First-principles data

formula; space group; case; functional; remark; result
LiTa2B6; P6/mmm; (10-11) surface; DFT (r2SCAN); -; surface energy per unit area 2.62 J m⁻²
trigonal Na3Li3Sb2; No. 164; H in an interstitial position (H_i); r2SCAN+rVV10, against HSE06's band edges; -; "distance of the deepest charge transition level from the closer band edge 0.30 eV; defect donor level below the conduction band edge 1.10 eV; acceptor ionisation energy (E_A − E_V) 0.30 eV; H⁺ interstitial formation energy at the valence band edge 1.01 eV"
tetragonal FeCu2Al2 (107) surface; No. 139; -; DFT (r2SCAN); -; surface energy per unit area 1.87 J m⁻²
triclinic Hg11O4I2BrCl; No. 1; -; r2SCAN+rVV10; -; net magnetization 0.00 Bohr magnetons per atom
Hf2TiO6; P42/mnm; -; DFT (r2SCAN); -; "D_calc 7.82 g/cm^3; energy above the convex hull of competing phases 50 meV atom⁻¹; atomization energy per atom 7.42 eV/atom"
triclinic CuCrO4 (001) surface; No. 2; -; r2SCAN+U+rVV10; -; VBM depth below vacuum 8.06 eV
NaLa(O2)2; P-1; -; DFT (r2SCAN); -; "D_calc 4.80 g/cm^3; energy above the convex hull of competing phases 46 meV atom⁻¹; atomization energy per atom 4.68 eV/atom"
cubic Th3HfO8; No. 221; -; DFT (r2SCAN); -; "D_calc 10.16 g/cm^3; energy above the convex hull of competing phases 109 meV atom⁻¹; atomization energy per atom 7.89 eV/atom"
monoclinic Al2Si2O7; No. 15; F in an interstitial position (F_i); r2SCAN, against HSE06's band edges; -; "defect donor level below the conduction band edge 5.74 eV; acceptor ionisation energy (E_A − E_V) 1.93 eV; distance of the deepest charge transition level from the closer band edge 1.93 eV"
tetragonal NaY2I2Cl; No. 139; -; hybrid DFT (HSE06); -; computed bandgap 0.88 eV
orthorhombic Li2Cu2SiTe4; No. 62; -; DFT (r2SCAN); -; V/N 24.9 Å³/atom
orthorhombic Sc6WN8; No. 42; -; DFT (r2SCAN); -; "D_calc 5.29 g/cm^3; energy above the convex hull of competing phases 48 meV atom⁻¹; atomization energy per atom 6.48 eV/atom"
triclinic GeSiS3; No. 2; -; r2SCAN+rVV10; -; net magnetization 0.00 Bohr magnetons per atom
trigonal InNHCl; No. 164; -; HSE06+D3; -; "computed direct band gap 3.19 eV; computed E_gap with SO coupling 3.18 eV; D_calc 4.72 g/cm^3; energy above the convex hull of competing phases 51 meV atom⁻¹"
monoclinic Ti5TaC3; No. 12; -; DFT (r2SCAN); -; net magnetization 0.00 Bohr magnetons per atom
trigonal Mg3Si2S6; No. 163; -; hybrid DFT (HSE06); -; net magnetization 0.00 Bohr magnetons per atom
monoclinic MgZn2Be2Te5; No. 5; -; a search for surface states (r2SCAN+rVV10); may differ on a face or cut of like energy; "computed energy range of the band gap covered by surface states 0.19 eV; computed in-gap extent of occupied surface states above the bulk VBM 0.00 eV; computed in-gap extent of unoccupied surface states below the bulk CBM 0.19 eV"
orthorhombic InBF4; No. 62; -; r2SCAN+rVV10; -; "D_calc 3.78 g/cm^3; energy above the convex hull of competing phases -97 meV atom⁻¹; atomization energy per atom 4.82 eV/atom"
monoclinic LiSr3Ca2YMg11N12; No. 8; -; DFT (r2SCAN); -; energy above the convex hull of competing phases 27 meV atom⁻¹
YRh2; Fd-3m; -; DFT (r2SCAN); -; "D_calc 9.29 g/cm^3; energy above the convex hull of competing phases -84 meV atom⁻¹; atomization energy per atom 5.77 eV/atom; N(E_F) 0.48 per eV per atom"
tetragonal Li2CaSiS4; No. 121; -; hybrid DFT (HSE06); -; "computed direct band gap 3.71 eV; D_calc 2.26 g/cm^3"
rhombohedral Ag7Cr4O16; No. 166; -; DFT (r2SCAN); -; net magnetization 0.00 Bohr magnetons per atom
triclinic Ca16SmCu31O64; No. 2; -; r2SCAN+U; 4f moments left out; net magnetization 0.00 Bohr magnetons per atom
cubic NaBa2AlO4; No. 198; -; hybrid DFT (HSE06); -; "computed direct band gap 4.35 eV; D_calc 4.68 g/cm^3; energy above the convex hull of competing phases 36 meV atom⁻¹"